First-principles data

| formula | space group | case | method | remark | result |
|---|---|---|---|---|---|
| Ti<sub>3</sub>SiC<sub>2</sub> | P6<sub>3</sub>/mmc | Ca substituting for Si | RPBE on r²SCAN geometries | not checked against measurements | solution energy (against bulk Ca and bulk Si) 2.84 eV |
| clean (100) surface of germanium with p(2×2) ordering of buckled dimers | - | surface Ge atom (bonded to 4 Ge, and to Ru of the adsorbate; 1.9 Å below the adsorbate-free surface's top heavy atom) beside intact adsorbed Ru(EtCp)2, surface coverage 0.78 nm⁻² | r²SCAN ΔSCF on r²SCAN+rVV10 geometries | its lab check passed, but had no case like this; partly dissociated, with a bond stretched by over 18%; a 3p hole stands in for the 3d one | core-level Ge 3d5/2 binding energy (from the vacuum level of the adsorbate-free surface, calibrated to one measured line) 33.88 eV; core-level Ge 3d5/2 binding-energy shift (relative to the substrate's own line) 0.08 eV; initial-state part of the Ge 3d5/2 shift (relative to the substrate's own line) 0.11 eV; final-state (screening) part of the Ge 3d5/2 shift (relative to the substrate's own line) -0.03 eV |
| GaSb (F-43m) with 6.25% of the Sb atoms replaced by Ge (1.1×10²¹ cm⁻³) | - | periodic impurity array (q = 0), undoped r2SCAN+rVV10 latt. params., w/o SOC | HSE06 on r²SCAN geometries | not checked against measurements | number of free holes per dopant 1; calculated band gap of the undoped host 0.838 eV |
| initially bare 4H-SiC(11-20) after adsorption of 11.2 HCl per nm² | - | A = 1.07 nm² per surface cell | r²SCAN+rVV10 | a rebuilt layer, which a real surface needn't reach; from a provisional projection | mean H-C ICOHP (added H bonded to 1 C) -8.41 eV; mean H-C bond order ICOBI (added H bonded to 1 C) 0.88 |